Task: estimate the TASK result for an O vacancy with added F near the interface of SiO2 on the polar faces of 4H-SiC (0.7 Å into the amorphous SiO2 from interface 2, the C face, (000-1), of 4H-SiC against SiO2) (remark: one site in one model; shallow levels aren't counted; its depth differs with its charge).
Answer: stable charge with the Fermi level at the VBM of 4H-SiC 0.00 e and stable charge with the Fermi level at the CBM of 4H-SiC -1 e